r²SCAN+U run on Y2CuO4 [Cmce, #64] finished: largest atomic moment = 0.57 μB, magnetisation = 0.00 T, lead of parallel spins over the best other order = -157 meV per magnetic atom
DFT-r2SCAN run on Zr2Co5GeB2 [P4/mbm, #127] finished: largest atomic moment = 0.85 μB, magnetisation = 0.00 T, size of the spin polarisation at Fermi level = 0.00 %, lead of parallel spins over the best other order = -14 meV per magnetic atom
DFT-r2SCAN run on Lu2Hf3 [P2/m, #10] (remark: the magnetic order is undecided) finished: largest atomic moment = 0.30 μB, magnetisation = 0.08 T, size of the spin polarisation at Fermi level = 4 %, lead of parallel spins over the best other order = 0.0 meV per magnetic atom
DFT-HSE06 run on TaMoO4 [P2/c, #13] finished: largest atomic moment = 1.62 μB, magnetisation = 0.00 T, lead of parallel spins over the best other order = -145 meV per magnetic atom
DFT-r2SCAN run on MoSn15Ge31Si16As [P1, #1] (remark: the magnetic order is undecided) finished: largest atomic moment = 0.72 μB, magnetisation = 0.01 T, lead of parallel spins over the best other order = 1 meV per magnetic atom
r²SCAN+U run on Sr16Mn8O29 [P1, #1] finished: largest atomic moment = 3.19 μB, magnetisation = 0.00 T, lead of parallel spins over the best other order = -27 meV per magnetic atom
DFT-r2SCAN run on Y2Co3GaO8 [P-1, #2] finished: largest atomic moment = 2.63 μB, magnetisation = 0.00 T, lead of parallel spins over the best other order = -58 meV per magnetic atom
DFT-r2SCAN run on NaSc3Ti6Ta4NS25 [P3] (remark: the magnetic order is undecided) finished: largest atomic moment = 0.12 μB, magnetisation = 0.01 T, size of the spin polarisation at Fermi level = 58 %